formula & space group & case & theory & result \\
\hline
BiSbTe3 & R3m & two-dimensional structure, layer number N = 1 & PBE+D3 & electron affinity 4.22 eV \\
RuIr2NiSi8 & Cmmm & Zn(Ir) defect, site fraction 1/4 & DFT (r2SCAN) & lattice constant a 7.871 Å; lattice constant b 11.43 Å; lattice constant c 3.921 Å; mean distance from the doped site to its 8 nearest neighbours 2.511 Å; change in volume per atom 0.756 % \\